SrB2O3F2 [P31m]
functional: WC
average electron effective mass: 0.51 m_0

C6H9N5Pd [No. 2], at 2 gigapascals
functional: HSE06+D3(BJ)
remark: doubtful
average electron effective mass: 4.25 m_0

Mg2CdBr6 [No. 12]
functional: r²SCAN+D3(BJ)
average electron effective mass: 0.40 m_0

Al4GaSb5 [No. 82]
functional: DFT (LDA)
remark: doubtful
average electron effective mass: 0.29 m_0